According to rev-vdW-DF2, ZrNbI6 (space group C2/m) has a volume of 35.5 Å³/atom.
At the WC level, SrCa2Au3 (space group No. 123) shows a volume of 23.9 Å³/atom.
According to PET-OMAD-S (machine-learned potential), In2GeSTe2 (space group No. 107) has a volume of 25.5 Å³/atom.
According to HISS, Zr6MnSnPb (space group No. 174) has a volume of 21.7 Å³/atom.
At the MACE-MPA-0 (machine-learned potential) level, HfGeN2O (space group No. 9) shows a volume of 17.1 Å³/atom.
At the GGA-PBEsol level, HfFe4Ni (space group No. 216) shows a volume of 12.3 Å³/atom.
At the vdW-DF3-opt1 level, LaAg2CdIn (space group No. 123) shows a volume of 23.9 Å³/atom.
According to PET-OMAD-S (machine-learned potential), Sr3SeTe2 (space group No. 164) has a volume of 33.8 Å³/atom.